Calculated properties

According to MACE-MPA-0+D3(BJ) (machine-learned potential), a lutetium-for-tantalum substitution in monoclinic TaTe4 (C2/c) (1/6 substitution) has a substitution energy of -1.5 eV. According to r2SCAN+rVV10, a silicon-for-indium substitution (next to 1 As and 3 Sb) in triclinic Ga2In3AsSb4 (P1) (1/9 substitution) (remark: doubtful) has a substitution energy of 1.4 eV. According to LDA, an yttrium-for-barium substitution (14-fold site) in hexagonal SnGa5Ba5 (P-6m2) (1/15 substitution) (remark: doubtful: it includes the strain energy of another functional's geometry) has a substitution energy of 0.3 eV. According to vdW-DF, Ta substituting for Sc in Sc4Os7Ge6 (Im-3m) (1 in 8) (remark: doubtful: it includes the strain energy of another functional's geometry) has a substitution energy of 1.1 eV. At the r²SCAN level, Si substituting for Bi in Na2Li2CaBi2 (R-3m) (1 in 8) shows a substitution energy of 2.3 eV. According to r²SCAN, an antimony-for-germanium substitution (site 3 of 4) in triclinic GeSiC (P1) (1/8 substitution) (remark: doubtful) has a substitution energy of 1.2 eV. According to HSE, a bismuth-for-silicon substitution in D88 Ti5Si3 (1/18 substitution) has a substitution energy of 2.2 eV. According to r²SCAN, Ag substituting for Cd in Pb3CdSSe3 (P1) (1 in 4) has a substitution energy of 1.5 eV. According to r2SCAN+D3(BJ), Br substituting for S (next to 3 Mo) in NbMo3S4Se4 (Pmm2) (1 in 16) has a substitution energy of 0.6 eV. At the PET-OMat-S (machine-learned potential) level, Bi substituting for Ag in PtAg3 (Pm-3m) (1 in 24) shows a substitution energy of 0.0 eV. At the SOGGA level, a platinum-for-ruthenium substitution (site 1 of 2) in monoclinic Al6CoRh2Ru3 (C2/m) (1/6 substitution) (remark: doubtful: it includes the strain energy of another functional's geometry) shows a substitution energy of -1.2 eV. According to N12, a selenium-for-nitrogen substitution in tetragonal AgH4WNS4 (I-4) (1/4 substitution) (remark: doubtful: it includes the strain energy of another functional's geometry) has a substitution energy of 3.7 eV. At the MACE-MPA-0 (machine-learned potential) level, a calcium-for-palladium substitution in cubic PdSe2 (1/8 substitution) shows a substitution energy of -2.2 eV. At the r2SCAN+SOC level, a silicon-for-gallium substitution in hexagonal Ga3Ru2La (P6/mmm) (1/18 substitution) (remark: doubtful: it includes the strain energy of another functional's geometry) shows a substitution energy of -0.3 eV. At the r2SCAN+SOC level, a gallium-for-silicon substitution in trigonal Zn4Sc3Si2 (P31m) (1/6 substitution) shows a substitution energy of 0.0 eV. At the HSE06+D3(BJ) level, an antimony-for-tellurium substitution (site 1 of 2) in triclinic Pt5S2Se6Te2 (P1) (1/4 substitution) shows a substitution energy of 0.0 eV. According to HSE, a cadmium-for-aluminum substitution in johachidolite AlCaB3O7 (1/4 substitution) has a substitution energy of 8.2 eV. At the optB88-vdW level, a tin-for-arsenic substitution in hexagonal AuTi4AsN2 (P-6m2) (1/4 substitution) (remark: doubtful: it includes the strain energy of another functional's geometry) shows a substitution energy of 1.8 eV. At the GGA-PBEsol level, a chlorine-for-sulfur substitution (5-fold site) in orthorhombic AgLaBaS3 (Cmcm) (1/18 substitution) shows a substitution energy of 0.3 eV. According to HSE, a nitrogen-for-selenium substitution in rhombohedral Ag3TeSe3Br (R3m) (1/12 substitution) (remark: doubtful: it includes the strain energy of another functional's geometry) has a substitution energy of 3.7 eV. According to r2SCAN+D3(BJ), a platinum-for-iridium substitution in tetragonal IrRb3O4 (I4/mmm) (1/4 substitution) (remark: doubtful) has a substitution energy of 1.3 eV. At the r2SCAN+rVV10 level, Ba substituting for Rb in Rb2PdI6 (Fm-3m) (1 in 8) (remark: doubtful) shows a substitution energy of -2.9 eV. At the SevenNet-0 (machine-learned potential) level, In substituting for Zn in Ca3Ni7Zn2 (C2/m) (1 in 6) shows a substitution energy of 0.4 eV. According to GGA-PBEsol, a nickel-for-palladium substitution in tetragonal InAgAuPd (I-4m2) (1/8 substitution) has a substitution energy of 0.9 eV.